Simulation summary

Calculations on BaSrHf2O6 (space group P4/mmm) (pressurized to 2.5 GPa) with DFT (PBEsol) yield an atomic volume of 13.9 A^3/atom.

With PET-OMAD-S (machine-learned potential), we obtain for TeSe5 (space group C2) an atomic volume of 25.3 A^3/atom.

With DFT (PBEsol), we obtain for hcp cadmium (space group P6_3/mmc) a density of states N(E) averaged over approximately EF ± 0.2 eV of 0.220 states/eV per atom and a ⟨vF⟩ of 14.26 10⁵ m/s.

With PET-OMat-S (machine-learned potential), we obtain for NiAuIn2 (space group P2/m) (-1.5% biaxial strain in the (100) plane) an atomic volume of 20.1 A^3/atom.

Calculations on Ga2AlAs3 (space group P3m1) (+1% uniaxial strain along [11-20]) with MACE-MPA-0 (machine-learned potential) (remark: without LO-TO splitting) yield an ω_max(Γ) of 332 cm^-1.

Calculations on RbMnSb (space group P4/nmm) (+3% biaxial strain in the (001) plane) with DFT (PBEsol) yield a total magnetic moment per atom of 0.00 μ_B/atom.

Calculations on W2V2Ge3Si5 (space group Pm) with DFT (PBEsol) yield a volumetric mass density of 8.459 g/cm3, an average nearest-neighbor distance ⟨dNN⟩ of 2.548 Å, a cell parameter a of 4.563 Å, a unit-cell parameter b of 4.533 Å, a lattice parameter c of 7.858 Å and a lattice angle β of the conventional cell of 90.55 °.

With DFT (PBE), we obtain for MnPdPtNi (space group Pmmm) an atomic volume of 13.9 A^3/atom.

Calculations on VCrCSi (space group R3m) with PET-OMat-S (machine-learned potential) (remark: without LO-TO splitting) yield an ω_max(Γ) of 710 cm^-1.

With DFT (PBE), we obtain for In2AlP2As (space group P3m1) a cell parameter a of 4.153 Å, a lattice parameter c of 10.21 Å, a volumetric mass density of 4.284 g/cm3 and an average nearest-neighbor distance ⟨dNN⟩ of 2.499 Å.

Calculations on BaCa2Sn3O9 (space group P4/mmm) with DFT (PBE) yield a me* of 0.19 m_0.

With r2SCAN meta-GGA, we obtain for an isolated sheet of Sn3PbS2Se2 (+1.5% equibiaxial in-plane strain) a computed lowest direct band-gap energy E_dir of 1.488 eV.

Calculations on AlBN2 (space group Imm2) (under uniaxial strain of +1.6% in the [010] direction) with PET-MAD-S 1.6+D3(BJ) (machine-learned potential) yield an atomic volume of 10.1 A^3/atom.

Calculations on Sn3Si5 (space group P-43m) (under uniaxial strain of -2.4% in the [111] direction) with MACE-MPA-0 (machine-learned potential) (remark: without LO-TO splitting) yield an ω_max(Γ) of 379 cm^-1.

Calculations on SnZnPF (space group P4/mmm) with r2SCAN meta-GGA yield a lowest Γ-point phonon frequency excluding acoustic modes (imaginary reported as negative) of -68.79 cm^-1.

Calculations on an isolated sheet of indium monoselenide with PBE+D3(BJ)+SOC yield a lowest Γ-point phonon frequency excluding acoustic modes (imaginary reported as negative) of 35.59 cm^-1.